F-substituted α-quartz SiO<sub>2</sub>(0001) (1.4 O nm⁻² removed from the clean siloxane surface, 2 F added per O removed) (surface area of 1.44 nm² per cell) was studied in r²SCAN+rVV10 (remark: from a provisional projection), where its mean ICOHP of the intact back bonds to O before the modification (surface Si bonded to 1 F of the added atoms) equals -9.12 eV and its mean ICOHP of the intact back bonds to O after the modification (surface Si bonded to 1 F of the added atoms) equals -9.17 eV.
Within r²SCAN+rVV10, initially bare amorphous Al2O3, after replacing 5.4 O per nm² by 2 Cl each (1.11 nm² cell) (remark: a rebuilt layer, which a real surface needn't reach; from a provisional projection; one patch of a glass that a learned potential made) is found to have a mean ICOHP of the intact back bonds to O before the modification (surface Al bonded to 1 Cl of the added atoms) of -5.73 eV and a mean ICOHP of the intact back bonds to O after the modification (surface Al bonded to 1 Cl of the added atoms) of -5.59 eV.